* LuF3 (Pm-3m, #221), Pm-3m starting model: HSEsol+SOC computed band gap E_g 8.7 eV
* KPtO6I (P312, #149), biaxially strained by +1.5% in the (11-20) plane: GGA-PBEsol E(ε) − E(0) 2.047 meV/atom, average in-plane stress (tensile positive) 1.389 GPa